In2Al2PAs3 in Cmm2, -3% biaxial strain in the (001) plane
functional: PBEsol
V/N: 23.9 Å³/atom